{"formula": "Si₄GeC₃", "sg": "P4̄3m", "case": "substitutional Al impurity at the Si site, on 1 of 16 sublattice sites", "xc": "PBEsol+D3(BJ)", "remark": "doubtful: it includes the strain energy of another functional's geometry", "ΔE_sub [eV]": 0.51}
{"formula": "luzonite Al₀.₂₅Ga₀.₇₅As", "sg": "P4̄3m", "xc": "PET-OMAD-S (machine-learned potential)", "volume [Å^3/atom]": 22.8}
{"formula": "greenockite (cadmium sulfide)", "case": "(101̄0) face, t_film = 7.3 Å", "xc": "PBE0@PBE", "conduction band minimum below the vacuum level [eV]": 3.79, "observed": "CdS (P63mc): electron affinity = 4.5 eV (n-type)"}
{"formula": "Sc2PCl2I", "case": "sheet", "xc": "RPBE", "theoretical maximum gap around the Fermi energy [eV]": 1.153, "theoretical electronic gap between occupied and empty levels [eV]": 1.153}
{"formula": "ZrSSe", "sg": "P3m1", "case": "2D sheet, N = 2 layers", "xc": "PET-OMAD-S+D3(BJ) (machine-learned potential)", "cleaving energy [J/m^2]": 0.74}
{"formula": "Ga₃AlAs₂N₂", "sg": "Pm", "xc": "PET-OMAD-S (machine-learned potential)", "mixing enthalpy with respect to Pm Ga₃AlN₄ and Pm Ga₃AlAs₄ [meV atom⁻¹]": 206.3}
{"formula": "MgZnSn2O6", "sg": "R3", "xc": "r²SCAN", "theoretical band-gap energy [eV]": 2.73}
{"formula": "Ti4NbN5", "sg": "C2/m", "case": "neutral B interstitial, 30-atom cell, from the pure elements", "xc": "PET-MAD-S 1.6 (machine-learned potential)", "E_form [eV]": 4.82}
{"formula": "rock-salt scandium bismuthide", "sg": "Fm3̄m", "case": "(001) face, t_film = 14.9 Å", "xc": "BLYP", "surface energy [J/m^2]": 0.33}
{"formula": "TiBi₂AlO₆", "sg": "R3̄", "case": "(112̄0) face, t_film = 8.3 Å", "xc": "GGA-PBE", "DOS within ~0.2 eV of EF [states/eV per atom]": 0.158}
{"formula": "WS2", "case": "V substituting for W in a sheet, 14.3% V", "xc": "HSE", "remark": "doubtful: the step to a band edge, which was taken from another method's bands, may not hold here", "E_vac − E_VBM [eV]": 6.00}
{"formula": "Bi₂OS₂", "sg": "P4/nmm", "case": "2D sheet, 1-layer", "xc": "r2SCAN+D3(BJ)", "conduction band minimum below the vacuum level [eV]": 3.96}
{"formula": "HfZrTiN3", "sg": "P3m1", "case": "F substituting for N (next to 3 Ti and 3 Zr), 1 in 12", "xc": "PET-MAD-S 1.6 (machine-learned potential)", "ΔE_sub [eV]": 0.06}
{"formula": "ZrHfSe4", "sg": "I-4m2", "case": "(100) surface, 7.9 Å film", "xc": "GGA-PBEsol", "conduction band minimum below the vacuum level [eV]": 5.08}
{"formula": "ordered Al₀.₂Sc₀.₈N", "sg": "I4/m", "case": "substitutional S impurity at the N site (next to 2 Al and 4 Sc), on 1 of 15 sublattice sites", "xc": "r²SCAN", "ΔE_sub [eV]": 1.38}
{"formula": "NiCu₆", "case": "(001) thin film, ≈8-Å-thick layer, film plane {311} in the underlying cubic frame", "xc": "optB86b-vdW", "work function φ [eV]": 4.75}
{"formula": "MnHfO3", "sg": "R3c", "case": "Au substituting for Mn, 1 in 8", "xc": "DFT-LDA", "ΔE_sub [eV]": 2.59}
{"formula": "A15 niobium-tin", "sg": "Pm3̄n", "case": "neutral Sn on the Nb site, 32-atom supercell", "xc": "r²SCAN", "average outward displacement of the defect's nearest neighbors [Å]": 0.055, "largest displacement of a host atom [Å]": 0.105}
{"formula": "TiSnS₂Se₂", "sg": "C2/m", "case": "2D sheet, 1-layer", "xc": "PBE+D3(BJ)", "cleaving energy [J/m^2]": 0.38}
{"formula": "TaMoN", "sg": "P4/nmm", "case": "(100) face, t_film = 4.6 Å", "xc": "vdW-DF2", "work function φ [eV]": 4.03}
{"formula": "ordered PbS₀.₈Se₀.₂", "sg": "C2/m", "xc": "GGA-PBE", "remark": "doubtful", "direction-averaged hole mass mh (harmonic mean) [m_e]": 0.145}
{"formula": "GST", "sg": "Cm", "xc": "GGA-PBE", "unit-cell edge length a [Å]": 13.67, "b lattice parameter [Å]": 6.119, "c [Å]": 9.647}
{"formula": "TlGaSSe", "sg": "P3m1", "xc": "PBE+D3(BJ)", "remark": "without LO-TO splitting", "highest Γ-point phonon frequency [cm-1]": 284}
{"formula": "Li2TaNbS6", "sg": "R3", "xc": "GGA-PBEsol", "unit-cell edge length a [Å]": 6.154, "c [Å]": 17.43}